Relaxed structures from a DFT study of the reaction P-O + HBr → P-Br + H-O of one molecule with one P-O bond in phosphosilicate glass with one P to eight Si (modelled as Si32P4O74)

They can include metastable forms, forms that only their symmetry keeps from distorting, and reference structures, such as a clean host or a free molecule. Many lattices were held, and may come from another functional. Learned potentials proposed many of the starting structures, and made any amorphous part.

A cell of the film with the gas or its products, at a minimum along the reaction's path (1 Br, 1 H, 74 O, 4 P and 32 Si atoms), relaxed in r2SCAN+rVV10:
112
Lattice="12.1253 0.0608 -0.2685 0.059 11.2453 0.1404 -0.2671 0.1407 11.6367" pbc="T T T"
Si 5.779 1.244 -0.077
O 10.635 3.87 -0.045
Si 8.925 9.866 0.018
O 4.994 8.744 0.223
Si 6.444 8.021 0.307
O 2.378 3.785 0.421
O 7.523 9.213 0.505
O 7.105 1.892 0.615
Si 4.304 10.045 0.883
Si 3.62 2.949 1.004
O 9.762 7.135 0.988
O 5.372 11.255 1.004
O 1.008 0.179 1.191
O 9.674 10.308 1.383
O 6.398 6.925 1.47
O 3.073 1.688 1.847
O 4.441 3.965 1.945
O 11.718 6.169 2.01
Si 7.674 2.22 2.11
O 8.569 3.565 2.213
Si 1.668 1.075 2.37
P 10.408 6.922 2.404
O 3.787 9.663 2.358
H 0.442 6.59 2.532
O 8.611 1.031 2.644
O 0.694 2.307 2.729
Si 9.362 10.808 2.904
O 9.473 5.86 3.045
Si 6.094 6.757 3.04
O 6.373 2.535 3.069
Si 5.387 3.816 3.231
O 10.537 8.151 3.176
Si 9.386 4.277 3.404
O 6.208 5.198 3.407
O 1.657 6.954 3.437
O 4.655 7.408 3.476
O 10.87 3.699 3.561
O 1.998 0.214 3.668
Si 4.306 8.986 3.732
O 8.267 9.958 3.706
O 7.241 7.564 3.818
O 10.702 10.87 3.815
Si 0.262 3.194 3.985
O 1.258 4.52 4.027
O 5.708 9.675 4.202
Si 7.193 9.055 4.436
O 4.433 3.675 4.535
P 1.426 5.979 4.508
O 8.658 4.105 4.836
O 3.185 9.292 4.855
Si 2.196 10.553 5.123
O 0.5 2.352 5.331
Si 11.296 10.506 5.28
O 2.647 6.002 5.505
Br 11.844 6.479 5.51
O 0.73 10.002 5.495
O 11.106 0.59 6.048
O 7.477 8.88 6.016
Si 4.915 3.633 6.075
O 10.504 9.382 6.141
O 2.738 0.236 6.173
O 6.433 4.077 6.171
Si 7.934 4.645 6.168
O 8.056 6.251 6.181
Si 11.823 1.98 6.393
O 4.614 2.159 6.586
O 10.679 3.058 6.739
O 1.695 4.105 6.883
P 2.647 5.201 6.902
O 4.135 4.771 7
Si 7.803 7.624 6.983
Si 3.762 0.936 7.198
O 8.521 4.088 7.571
Si 10.222 9.2 7.728
O 4.895 11.092 7.83
O 2.425 6.342 7.912
O 6.524 7.338 7.928
O 9.085 8.053 7.867
O 0.542 1.722 8.014
Si 9.805 3.271 8.07
O 7.383 0.407 8.163
O 9.823 10.602 8.405
O 3.044 1.501 8.519
O 11.526 8.665 8.523
O 9.442 1.908 8.844
Si 6.059 11.108 8.937
Si 8.8 0.432 8.955
Si 1.667 2.084 9.095
O 10.696 4.205 9.061
O 4.252 7.717 9.134
Si 5.837 7.991 9.216
Si 2.818 7.062 9.345
O 6.209 9.558 9.355
O 1.805 3.649 9.457
O 1.757 8.197 9.715
O 5.696 0.823 10.063
Si 0.295 8.734 10.127
O 10.03 6.202 10.298
O 1.328 1.39 10.511
P 10.806 4.833 10.479
O 2.727 5.894 10.453
O 6.422 7.335 10.574
Si 1.706 4.657 10.697
O 9.392 8.878 10.717
O 0.38 10.254 10.65
O 8.567 11.281 10.652
O 0.185 5.23 10.79
O 11.769 7.944 11.092
Si 10.196 7.563 11.185
O 4.339 2.512 11.491
Si 1.335 11.256 11.471
O 2.813 10.603 11.563

A cell of the film after the reaction (1 Br, 1 H, 74 O, 4 P and 32 Si atoms), relaxed in r2SCAN+rVV10:
112
Lattice="12.1253 0.0608 -0.2685 0.059 11.2453 0.1404 -0.2671 0.1407 11.6367" pbc="T T T"
Si 5.78 1.256 -0.093
O 10.739 3.857 -0.062
Si 8.925 9.856 0.019
O 4.982 8.751 0.221
Si 6.433 8.03 0.309
O 2.385 3.808 0.411
O 7.515 9.22 0.506
O 7.102 1.899 0.609
Si 4.295 10.057 0.877
Si 3.612 2.949 0.994
O 9.732 7.115 0.986
O 5.368 11.263 0.979
O 0.985 0.163 1.216
O 9.681 10.288 1.383
O 6.393 6.932 1.471
O 3.053 1.682 1.818
O 4.431 3.947 1.954
O 11.693 6.158 2.002
Si 7.674 2.207 2.108
O 8.58 3.546 2.216
Si 1.658 1.076 2.375
P 10.385 6.909 2.401
O 3.796 9.681 2.36
H 0.416 6.585 2.521
O 8.601 1.008 2.634
O 0.691 2.313 2.736
Si 9.363 10.789 2.902
Si 6.084 6.751 3.038
O 6.376 2.527 3.071
O 9.453 5.849 3.051
Si 5.383 3.802 3.237
O 10.514 8.142 3.167
Si 9.378 4.266 3.415
O 6.194 5.191 3.403
O 1.62 6.972 3.417
O 4.645 7.409 3.464
O 10.867 3.701 3.581
O 2.009 0.231 3.68
Si 4.309 8.989 3.727
O 8.269 9.936 3.703
O 7.23 7.545 3.83
O 10.698 10.862 3.82
Si 0.263 3.205 3.991
O 1.255 4.535 4.02
O 5.713 9.666 4.204
Si 7.195 9.04 4.439
O 4.433 3.655 4.543
P 1.403 5.999 4.494
O 8.638 4.092 4.839
O 3.188 9.292 4.85
Si 2.202 10.552 5.123
O 0.518 2.371 5.339
Si 11.305 10.501 5.28
O 2.626 6.047 5.485
Br 11.817 6.475 5.501
O 0.736 9.991 5.484
O 11.134 0.587 6.045
O 7.488 8.87 6.018
Si 4.89 3.656 6.091
O 10.518 9.38 6.15
O 2.743 0.225 6.181
O 6.42 4.062 6.191
Si 7.923 4.629 6.179
O 8.051 6.235 6.197
Si 11.834 1.985 6.391
O 4.525 2.22 6.66
O 10.671 3.046 6.725
O 1.699 4.155 6.888
P 2.642 5.258 6.887
O 4.136 4.847 6.971
Si 7.809 7.616 6.989
Si 3.75 0.924 7.222
O 8.516 4.065 7.576
Si 10.238 9.189 7.736
O 4.945 11.119 7.791
O 2.418 6.406 7.891
O 6.529 7.347 7.935
O 9.095 8.045 7.867
O 0.548 1.745 8.016
Si 9.812 3.262 8.065
O 7.419 0.411 8.16
O 9.85 10.592 8.418
O 11.537 8.644 8.536
O 3.017 1.378 8.578
O 9.473 1.902 8.856
Si 6.085 11.127 8.923
Si 8.829 0.427 8.963
O 10.709 4.21 9.035
Si 1.666 2.051 9.12
O 4.25 7.762 9.122
Si 5.839 8.013 9.215
Si 2.828 7.085 9.338
O 6.22 9.578 9.354
O 1.875 3.614 9.454
O 1.759 8.194 9.761
O 5.711 0.849 10.042
Si 0.289 8.722 10.152
O 10.047 6.186 10.299
O 2.778 5.882 10.412
O 1.272 1.393 10.539
P 10.855 4.833 10.451
O 6.411 7.347 10.573
Si 1.747 4.656 10.664
O 0.23 5.252 10.707
O 9.38 8.86 10.717
O 0.359 10.245 10.669
O 8.582 11.275 10.657
O 11.756 7.937 11.116
Si 10.185 7.547 11.191
O 4.335 2.522 11.48
Si 1.307 11.252 11.492
O 2.792 10.614 11.571

A cell of the film with the gas or its products, at a minimum along the reaction's path (1 Br, 1 H, 74 O, 4 P and 32 Si atoms), relaxed in r2SCAN+rVV10:
112
Lattice="12.1253 0.0608 -0.2685 0.059 11.2453 0.1404 -0.2671 0.1407 11.6367" pbc="T T T"
Si 11.096 7.285 0.019
O 11.675 4.102 0.089
O 3.219 10.547 0.137
Si 9.013 9.606 0.249
Br 10.5 1.53 0.337
H 11.194 2.947 0.275
Si 6.365 7.855 0.31
O 5.027 8.738 0.424
O 7.653 8.792 0.531
O 5.58 0.065 0.649
O 7.133 2.138 0.558
Si 3.515 3.166 0.8
Si 4.527 10.156 0.983
O 1.097 0.035 1.374
O 6.277 6.671 1.395
O 10.968 6.692 1.529
O 2.669 2.093 1.64
O 9.453 10.31 1.605
O 4.306 4.086 1.863
Si 7.587 2.342 2.111
Si 1.624 1.152 2.421
O 8.488 3.679 2.356
O 1.726 6.364 2.448
O 4.278 9.986 2.562
O 8.401 1.133 2.765
O 0.391 1.998 3.014
O 6.207 2.589 2.961
Si 5.949 6.709 2.979
P 10.581 6.91 3.03
Si 9.07 10.888 3.055
Si 5.192 3.823 3.179
O 4.547 7.466 3.341
O 9.536 5.818 3.357
O 10.162 8.247 3.393
O 5.979 5.196 3.515
O 2.403 0.484 3.657
Si 9.247 4.233 3.664
P 1.207 5.862 3.699
O 7.141 7.512 3.704
O 7.839 10.068 3.671
O 11.877 6.442 3.828
Si 4.336 9.005 3.848
O 10.687 3.556 3.883
O 1.093 4.326 3.857
O 10.346 10.884 4.034
Si 0.101 3.056 4.175
O 4.253 3.527 4.464
Si 7.171 8.91 4.519
O 2.989 9.291 4.694
O 5.62 9.341 4.793
O 8.36 4.053 5.004
O 2.065 6.321 4.95
Si 2.245 10.702 5.019
O 0.676 10.442 5.223
Si 11.239 10.634 5.342
O 0.487 2.438 5.612
O 7.992 8.659 5.871
Si 4.486 3.8 6.038
O 10.916 0.692 6.131
O 2.853 0.134 6.181
O 10.907 9.348 6.266
O 6.038 4.128 6.355
Si 7.621 4.493 6.383
P 2.164 5.743 6.433
O 3.607 5.127 6.483
Si 11.749 1.978 6.61
O 7.862 6.073 6.563
O 3.924 2.523 6.816
O 1.061 4.872 6.807
O 10.711 3.102 7.126
Si 8.073 7.587 7.065
Si 3.731 0.971 7.227
O 2.274 7.059 7.263
O 5.172 0.308 7.446
O 8.25 3.715 7.669
O 9.492 7.79 7.806
Si 10.558 9.01 7.805
O 0.541 1.467 8.118
O 6.904 7.959 8.077
Si 9.602 3.094 8.292
O 7.618 11.224 8.334
O 4.383 7.733 8.534
O 10.06 10.342 8.563
O 3.006 0.927 8.675
O 11.818 8.487 8.666
Si 2.894 7.243 8.781
O 9.399 1.634 8.923
Si 6.113 11.262 8.903
O 2.061 3.342 9.129
Si 5.776 8.238 9.147
Si 1.724 1.77 9.16
Si 8.979 11.338 9.195
O 10.169 4.088 9.484
O 2.811 5.808 9.503
O 5.703 9.815 9.516
O 2.122 8.324 9.679
O 5.918 1.167 9.907
O 0.3 5.127 9.937
Si 1.882 4.627 10.059
Si 0.64 8.668 10.211
P 11.098 4.874 10.417
O 6.126 7.367 10.464
O 10.351 6.219 10.632
O 1.347 1.362 10.67
O 8.588 10.816 10.684
O 0.573 10.171 10.772
O 9.87 8.67 11.417
Si 5.609 1.559 11.45
O 4.309 2.539 11.472
O 0.207 7.709 11.462
O 2.292 4.269 11.565
Si 1.433 11.217 11.645

A cell of the film with the gas or its products, at a minimum along the reaction's path (1 Br, 1 H, 74 O, 4 P and 32 Si atoms), relaxed in r2SCAN+rVV10:
112
Lattice="12.1253 0.0608 -0.2685 0.059 11.2453 0.1404 -0.2671 0.1407 11.6367" pbc="T T T"
O 10.568 3.779 -0.013
Si 10.876 7.154 0.021
O 10.09 8.538 -0.04
O 2.63 3.892 0.092
O 3.069 10.35 0.17
Si 6.492 7.98 0.338
O 5.037 8.678 0.326
Si 9.086 9.741 0.36
O 7.289 1.75 0.718
O 7.64 9.074 0.672
O 5.504 11.203 0.771
Si 3.682 2.992 0.879
Si 4.428 10.029 0.951
O 0.919 0.156 1.228
O 6.417 6.772 1.402
O 10.961 6.528 1.529
O 9.604 10.532 1.644
O 2.925 1.803 1.668
O 4.404 3.981 1.922
Si 7.686 2.232 2.217
Si 1.622 1.108 2.334
O 8.513 3.639 2.271
O 4.207 9.841 2.529
O 1.722 6.629 2.653
O 0.529 2.189 2.822
O 8.636 1.192 2.989
O 6.304 2.517 3.041
Si 6.069 6.703 2.981
P 10.533 6.889 2.989
Si 5.315 3.785 3.222
O 10.12 8.26 3.204
Si 9.273 10.916 3.169
O 6.126 5.166 3.449
O 9.459 5.839 3.356
O 4.649 7.394 3.404
O 2.138 0.264 3.586
Si 9.26 4.228 3.572
O 10.737 3.623 3.74
O 7.238 7.524 3.719
P 1.168 6.005 3.833
O 8.056 10.077 3.789
O 1.129 4.456 3.88
O 11.782 6.473 3.888
Si 4.391 8.945 3.857
Si 0.154 3.142 4.052
O 10.621 10.848 4.051
O 4.346 3.542 4.49
Si 7.263 8.918 4.535
O 5.712 9.398 4.698
O 3.083 9.232 4.764
O 8.365 3.992 4.89
Si 2.307 10.633 5.063
O 1.918 6.421 5.161
O 0.471 2.431 5.457
Si 11.349 10.606 5.466
O 0.819 10.322 5.588
O 7.968 8.587 5.934
O 3.111 0.237 5.991
Si 4.543 3.866 6.056
O 10.985 0.696 6.191
O 6.073 4.303 6.311
Si 7.687 4.43 6.296
O 10.792 9.337 6.3
Si 11.824 2.031 6.537
O 3.626 5.167 6.465
P 2.162 5.715 6.574
O 8.169 5.947 6.59
O 4.048 2.583 6.87
O 1.137 4.751 6.938
O 10.764 3.12 7.081
Si 8.065 7.481 7.095
Si 3.899 0.997 7.16
O 5.37 0.401 7.398
O 8.185 3.383 7.43
O 2.301 6.968 7.484
O 6.71 7.596 7.936
Si 10.52 9.018 7.859
O 0.735 1.586 7.954
O 9.347 7.908 7.981
Si 9.583 3.077 8.17
O 7.802 11.276 8.368
O 3.115 0.798 8.566
O 11.815 8.408 8.594
O 10.214 10.391 8.652
O 4.364 7.644 8.897
Si 6.269 11.255 8.855
O 9.575 1.706 9.032
Si 2.879 7.114 9.027
Si 9.079 0.159 9.123
Si 1.869 1.691 9.076
O 9.828 4.358 9.168
Si 5.852 8.155 9.154
O 2.361 3.203 9.254
O 5.861 9.762 9.315
O 2.805 5.678 9.72
O 2.039 8.189 9.862
O 6.047 1.047 9.959
Si 1.936 4.418 10.225
O 0.354 4.701 10.23
Si 0.509 8.493 10.239
O 1.33 1.136 10.486
O 6.477 7.522 10.503
Br 7.365 4.529 10.738
P 9.529 4.697 10.651
O 9.757 6.237 10.74
O 8.783 10.943 10.774
O 0.398 9.968 10.883
H -0.151 4.288 10.958
O -0.044 7.432 11.335
Si 5.717 1.399 11.504
O 4.545 2.521 11.523
Si 1.323 11.084 11.582

A cell of the film after the reaction (1 Br, 1 H, 74 O, 4 P and 32 Si atoms), relaxed in r2SCAN+rVV10:
112
Lattice="12.1253 0.0608 -0.2685 0.059 11.2453 0.1404 -0.2671 0.1407 11.6367" pbc="T T T"
O 2.59 4.045 -0.007
O 10.08 8.454 -0.003
Si 10.903 7.09 0.096
O 10.37 3.631 0.18
Si 6.436 7.942 0.313
O 3.066 10.37 0.341
O 5.018 8.705 0.357
Si 9.066 9.658 0.377
O 7.246 1.876 0.671
O 7.626 8.978 0.679
O 5.527 11.262 0.677
Si 3.579 3.096 0.832
Si 4.493 10.082 0.998
O 0.843 0.156 1.224
O 6.323 6.693 1.329
O 2.753 1.93 1.579
O 10.927 6.487 1.618
O 9.558 10.472 1.66
O 4.293 4.025 1.937
Si 7.629 2.271 2.199
Si 1.548 1.137 2.306
O 8.447 3.671 2.358
O 4.449 9.933 2.598
O 1.679 6.59 2.669
O 8.555 1.18 2.93
O 0.418 2.134 2.877
Si 6.019 6.68 2.919
O 6.22 2.52 2.995
P 10.507 6.872 3.071
Si 5.241 3.791 3.207
Si 9.191 10.907 3.165
O 4.616 7.402 3.348
O 10.105 8.248 3.275
O 6.068 5.162 3.447
O 2.207 0.314 3.516
O 9.438 5.833 3.478
O 7.213 7.52 3.593
Si 9.207 4.221 3.664
O 10.676 3.592 3.832
O 7.963 10.078 3.783
O 1.072 4.42 3.895
P 1.133 5.969 3.853
Si 4.438 8.94 3.872
O 11.769 6.463 3.959
Si 0.092 3.112 4.096
O 10.504 10.852 4.101
O 4.311 3.536 4.502
Si 7.274 8.844 4.516
O 3.068 9.237 4.675
O 5.721 9.253 4.831
O 8.319 3.975 4.986
Si 2.303 10.641 4.975
O 1.918 6.37 5.172
O 0.793 10.341 5.433
O 0.465 2.424 5.501
Si 11.337 10.581 5.451
O 8.104 8.445 5.826
O 3.087 0.177 5.971
Si 4.503 3.81 6.075
O 11.018 0.646 6.228
O 10.896 9.292 6.325
O 6.035 4.191 6.396
Si 7.645 4.37 6.406
O 3.587 5.112 6.498
Si 11.831 1.992 6.574
P 2.148 5.705 6.594
O 8.053 5.898 6.731
O 3.958 2.527 6.85
O 1.087 4.783 6.998
Si 3.873 0.939 7.14
O 10.764 3.074 7.124
Si 8.104 7.468 7.1
O 5.372 0.403 7.373
O 8.204 3.35 7.538
O 2.298 6.957 7.495
O 6.791 7.849 7.925
O 9.439 7.809 7.941
Si 10.589 8.947 7.874
O 0.75 1.588 7.995
Si 9.612 3.005 8.248
O 7.8 11.297 8.378
O 3.113 0.72 8.557
O 4.366 7.853 8.728
O 11.867 8.347 8.652
O 10.195 10.298 8.662
H 0.353 4.971 8.85
Si 6.265 11.341 8.862
Si 2.993 7.107 8.995
O 9.624 1.613 9.069
Si 1.907 1.653 9.098
Si 5.851 8.295 9.123
O 2.444 3.156 9.246
O 9.973 4.218 9.291
Si 9.138 11.328 9.28
O 5.856 9.882 9.421
O 3.206 5.627 9.592
O 0.614 5.036 9.788
O 6.027 1.203 9.903
O 2.084 8.01 9.953
Si 2.117 4.504 10.065
Si 0.567 8.405 10.302
O 1.379 1.102 10.508
O 6.368 7.535 10.451
Br 7.374 4.617 10.601
P 9.561 4.593 10.747
O 9.885 6.119 10.805
O 8.758 10.847 10.778
O 0.492 9.91 10.883
O -0.013 7.414 11.445
Si 5.679 1.511 11.46
O 4.464 2.587 11.521
Si 1.335 11.063 11.622

A cell of the film with the gas or its products, at a minimum along the reaction's path (1 Br, 1 H, 74 O, 4 P and 32 Si atoms), relaxed in r2SCAN+rVV10:
112
Lattice="12.0731 -0.0934 -0.0073 -0.094 11.4388 0.0469 -0.0072 0.0464 11.8446" pbc="T T T"
O 3.097 1.054 0.081
Si 4.147 5.911 0.144
O 0.462 0.578 0.229
O 5.634 1.659 0.283
O 1.349 3.043 0.334
O 7.652 4.813 0.446
Si 8.595 10.171 0.415
O 9.965 11.013 0.395
Si 7.2 1.407 0.492
O 7.37 11.225 0.576
Si 1.683 1.497 0.688
Si 1.483 4.591 0.711
O 4.091 9.84 0.739
P 6.998 6.068 0.781
O 10.04 2.764 0.893
O 3.049 4.971 0.854
O 5.468 5.966 1.117
O 8.634 9.2 1.712
O 7.662 2.164 1.861
O 7.632 6.764 2.046
O 6.082 8.786 2.08
O 0.749 4.813 2.16
Si 4.697 9.576 2.192
O 1.725 1.277 2.281
Si 9.163 2.638 2.262
O 0.795 7.38 2.306
Si 7.551 8.335 2.53
P 0.603 6.124 3.011
O 4.956 10.993 2.96
O 9.359 4.026 3.094
O 3.683 8.678 3.096
O 9.656 1.468 3.253
O 11.689 -0.067 3.506
Si 1.188 0.385 3.494
O 1.841 10.414 3.643
O 11.255 5.865 3.653
O 7.796 8.517 4.114
Si 10.336 0.414 4.244
Si 10.344 4.629 4.222
O 1.642 5.855 4.168
Si 2.84 9.365 4.307
O 9.248 10.634 4.642
Si 5.114 11.098 4.572
O 1.585 1.321 4.746
O 11.388 3.51 4.779
O 4.863 1.201 4.955
O 6.611 10.719 5.005
Si 7.954 9.805 5.118
O 2.037 8.273 5.191
O 3.955 10.153 5.221
O 4.019 6.623 5.314
Si 2.387 6.698 5.342
O 9.475 5.161 5.485
O 10.741 1.124 5.65
Si 11.29 2.572 6.108
O 5.167 3.318 6.128
Si 1.75 1.439 6.316
P 4.75 1.839 6.378
O 6.112 5.672 6.57
Si 5.009 6.839 6.593
O 3.229 1.973 6.686
O 1.874 6.034 6.731
O 5.824 8.207 6.67
O 8.081 9.326 6.666
O 7.705 3.637 6.754
O 0.644 2.471 6.86
Si 9.13 4.386 6.875
O 1.469 11.357 6.955
O 10.287 3.286 7.146
Si 6.224 4.152 7.069
O 5.509 1.17 7.427
Si 6.887 8.904 7.687
O 4.066 6.809 7.916
O 9.064 5.383 8.132
Si 2.707 5.947 8.126
O 3.492 10.563 8.085
Br 8.487 0.686 8.179
O 6.094 10.116 8.398
P 2.008 10.945 8.366
H 9.875 0.856 8.452
O 3.183 4.448 8.511
O 5.807 4.049 8.622
O 1.266 9.597 8.676
O 7.426 7.95 8.89
Si 4.729 10.437 9.17
O 1.923 0.547 9.335
O 11.405 5.63 9.277
O 1.85 6.563 9.325
Si 4.447 4.131 9.5
Si 9.825 5.416 9.56
O 4.902 0.254 10.105
O 4.318 9.15 10.078
O 4.142 2.765 10.243
Si 0.474 6.444 10.154
Si 0.645 9.409 10.211
O 9.686 4.022 10.344
O 9.253 6.718 10.344
O 11.546 10.413 10.302
Si 8.058 7.804 10.375
O -0.015 7.959 10.416
O 10.644 1.545 10.52
O 4.591 5.345 10.567
O 8.465 9.267 10.936
Si 4.42 1.43 11.089
O 8.099 2.056 11.132
Si 11.217 0.196 11.23
Si 9.606 2.647 11.164
O 1.914 9.494 11.211
Si 3.434 8.977 11.418
O 0.737 5.582 11.487
O 6.977 7.207 11.476
O 3.503 7.421 11.832

A cell of the film with the gas or its products, at a minimum along the reaction's path (1 Br, 1 H, 74 O, 4 P and 32 Si atoms), relaxed in r2SCAN+rVV10:
112
Lattice="12.0731 -0.0934 -0.0073 -0.094 11.4388 0.0469 -0.0072 0.0464 11.8446" pbc="T T T"
Si 4.129 5.931 0.194
O 0.335 0.746 0.309
O 5.529 1.759 0.365
O 7.643 4.871 0.424
Si 8.494 10.243 0.447
Si 7.107 1.458 0.488
O 1.504 3.041 0.486
O 9.822 11.148 0.505
O 7.238 11.268 0.589
Si 1.701 1.459 0.704
O 9.96 2.835 0.784
Si 1.51 4.602 0.779
P 6.991 6.122 0.775
O 4.058 9.821 0.751
O 3.037 5.078 1.012
O 5.468 6.021 1.131
O 8.542 9.264 1.733
O 7.61 2.245 1.821
O 7.627 6.807 2.045
O 0.647 4.874 2.146
Si 9.127 2.706 2.173
O 6.011 8.792 2.168
Si 4.618 9.578 2.225
O 1.879 1.09 2.256
O 0.754 7.438 2.302
Si 7.501 8.364 2.558
O 9.35 4.075 3.026
P 0.539 6.185 3.006
O 4.839 11.009 2.985
O 9.638 1.501 3.108
O 3.599 8.681 3.124
O 11.684 0.001 3.441
Si 1.201 0.356 3.503
O 11.187 5.958 3.651
O 1.739 10.357 3.796
Si 10.305 0.479 4.132
O 1.592 5.879 4.143
O 7.793 8.539 4.137
Si 10.281 4.698 4.186
Si 2.803 9.335 4.384
O 9.213 10.709 4.578
Si 5.053 11.104 4.593
O 1.623 1.353 4.705
O 11.367 3.633 4.758
O 6.578 10.758 4.949
O 4.798 1.189 5.029
Si 7.932 9.868 5.084
O 4.005 6.61 5.303
Si 2.369 6.659 5.339
O 2.018 8.235 5.268
O 3.943 10.12 5.268
O 9.346 5.161 5.432
O 10.67 1.25 5.505
Si 11.239 2.651 6.048
O 5.005 3.327 6.196
Si 1.661 1.407 6.292
P 4.676 1.819 6.455
O 6.076 5.647 6.565
Si 4.991 6.832 6.59
O 1.866 5.947 6.705
O 5.829 8.191 6.677
O 8.047 9.444 6.652
O 3.145 1.81 6.795
O 0.593 2.507 6.786
O 7.627 3.61 6.787
Si 9.041 4.401 6.843
O 1.112 11.314 6.82
O 10.213 3.311 7.1
Si 6.139 4.132 7.091
O 5.525 1.254 7.494
Si 6.865 8.958 7.671
O 4.033 6.792 7.905
Br 10.421 10.835 7.876
O 9.027 5.437 8.075
Si 2.669 5.936 8.116
P 0.484 11.073 8.237
O 6.102 10.194 8.35
O 3.468 10.792 8.275
H 2.997 0.059 8.581
O 3.121 4.448 8.562
O 5.752 4.084 8.655
O 0.821 9.614 8.692
O 7.436 8.03 8.881
O 1.052 0.677 9.119
Si 4.768 10.512 9.194
O 11.353 5.635 9.301
O 1.779 6.604 9.263
Si 4.391 4.113 9.53
Si 9.76 5.438 9.521
O 4.465 9.169 10.086
O 5.061 0.263 10.213
O 4.083 2.705 10.192
O 9.57 4.005 10.23
Si 0.463 6.389 10.169
O 9.208 6.746 10.317
Si 0.579 9.338 10.336
Si 8.041 7.868 10.375
O 10.512 1.487 10.481
O 0.007 7.869 10.61
O 4.528 5.269 10.651
O 11.489 10.28 10.695
O 8.44 9.334 10.959
Si 4.409 1.423 11.103
O 7.98 2.054 11.075
Si 9.499 2.639 11.073
O 1.996 9.515 11.062
Si 11.119 0.233 11.336
O 0.809 5.451 11.423
Si 3.497 8.985 11.359
O 6.96 7.271 11.479
O 2.999 0.995 11.759
O 3.5 7.429 11.771

A cell of the film after the reaction (1 Br, 1 H, 74 O, 4 P and 32 Si atoms), relaxed in r2SCAN+rVV10:
112
Lattice="12.0731 -0.0934 -0.0073 -0.094 11.4388 0.0469 -0.0072 0.0464 11.8446" pbc="T T T"
Si 4.151 5.944 0.238
O 5.484 1.653 0.25
O 0.263 0.816 0.351
Si 7.062 1.409 0.428
Si 8.494 10.231 0.439
O 1.476 3.1 0.461
O 7.681 4.855 0.461
O 7.206 11.221 0.532
O 9.786 11.179 0.5
Si 1.64 1.52 0.716
O 4.097 9.872 0.746
O 9.903 2.817 0.759
Si 1.524 4.642 0.836
P 7.023 6.107 0.797
O 3.062 5.086 1.056
O 5.503 5.996 1.161
O 8.555 9.279 1.748
O 7.557 2.192 1.774
Si 9.069 2.677 2.146
O 7.657 6.811 2.058
O 0.701 4.867 2.234
O 6.031 8.79 2.155
Si 4.657 9.602 2.212
O 1.813 1.21 2.283
O 0.764 7.438 2.374
Si 7.518 8.368 2.565
O 9.306 4.045 3.009
O 4.88 11.033 2.973
O 9.591 1.487 3.101
P 0.532 6.184 3.072
O 3.64 8.712 3.125
O 11.667 0.02 3.467
Si 1.18 0.395 3.502
O 11.151 5.938 3.646
O 1.749 10.388 3.686
Si 10.277 0.489 4.14
O 7.778 8.546 4.15
Si 10.245 4.67 4.165
O 1.541 5.91 4.259
Si 2.787 9.38 4.332
O 9.193 10.713 4.585
Si 5.066 11.16 4.574
O 1.641 1.312 4.747
O 11.34 3.612 4.738
O 4.806 1.249 4.986
O 6.56 10.759 4.986
Si 7.922 9.87 5.103
O 3.905 10.204 5.247
O 2.011 8.314 5.258
O 9.318 5.141 5.413
Si 2.338 6.736 5.41
O 3.975 6.665 5.385
O 10.636 1.254 5.519
Si 11.232 2.65 6.047
O 5.05 3.349 6.221
Si 1.686 1.426 6.33
P 4.698 1.843 6.436
O 6.054 5.693 6.642
Si 4.975 6.883 6.663
O 5.81 8.25 6.74
O 8.056 9.44 6.666
O 3.175 1.863 6.787
O 0.595 2.523 6.773
O 1.823 6.095 6.803
O 7.633 3.659 6.864
Si 9.06 4.425 6.854
O 1.191 11.35 6.916
H 3.749 10.277 7.046
O 10.224 3.326 7.103
Si 6.141 4.17 7.148
O 5.54 1.187 7.426
Si 6.907 8.962 7.722
Br 10.492 10.709 7.835
O 4.029 6.865 7.983
O 3.571 10.457 7.983
O 9.108 5.489 8.06
Si 2.659 6.022 8.193
P 0.53 11.117 8.318
O 6.205 10.185 8.488
O 3.105 4.516 8.571
O 5.722 4.074 8.699
O 0.924 9.68 8.798
O 7.482 7.98 8.886
Si 4.723 10.43 9.101
O 0.923 0.769 9.203
O 11.398 5.597 9.371
O 1.802 6.656 9.382
Si 9.794 5.429 9.529
Si 4.35 4.145 9.559
O 4.765 0.265 10.025
O 4.389 9.159 10.083
O 3.988 2.756 10.225
O 9.529 3.99 10.194
Si 0.458 6.426 10.245
O 9.242 6.72 10.347
O 10.468 1.485 10.45
Si 8.074 7.836 10.389
Si 0.576 9.362 10.406
O -0.053 7.904 10.617
O 4.515 5.304 10.675
O 11.479 10.298 10.746
Si 4.29 1.403 11.035
O 7.935 2.038 11.031
Si 9.452 2.627 11.043
O 8.471 9.3 10.969
O 1.962 9.487 11.199
Si 11.09 0.264 11.335
Si 3.49 8.999 11.401
O 0.8 5.555 11.543
O 6.983 7.241 11.488
O 2.921 1.009 11.785
O 3.549 7.457 11.864
